Compound	System	Functional	Remark	Result
cubic-derived (Fm-3m) ZrO₂ (100) film with 6 layers of metal ions and vacuum on both sides	1 H₂O(ads) per side per cell, cell area 26 Å²	r²SCAN+rVV10	not checked against measurements	ΔE_bulk of the parent phase relative to the m-phase (P21/c) 138.1 meV per cation
H-covered Ge(111)	neutral S atom on Ge's site, 1.25 nm² cell	HSE06-D3(BJ)//r²SCAN+rVV10	r2SCAN+rVV10 missed its lab check	E_seg(8→1) with the site's H desorbed as ½ H₂ (negative = favourable) -1.16 eV